{"compound": "Ta2Nb3CN4", "space_group": "No. 187", "method": "PET-OMat-S (machine-learned potential)", "energy of formation [eV per atom]": -1.01}
{"compound": "TlOCl", "space_group": "No. 59", "method": "SCAN+rVV10", "volume [Å³ per atom]": 20.9}
{"compound": "Al4P3As", "space_group": "No. 25", "method": "DFT (r2SCAN)", "energy of formation [eV per atom]": -0.72}
{"compound": "chalcopyrite ZnSnAs2", "space_group": "No. 122", "system": "(001) in-plane biaxial strain of -1%", "measured": "unstrained ZnSnAs2 (I-42d): band gap = 0.7 eV", "method": "HSE12s", "calculated smallest direct gap [eV]": 0.863, "energy relative to the unstrained cell [meV/atom]": 1.704, "mean in-plane stress, positive in tension [GPa]": -1.014}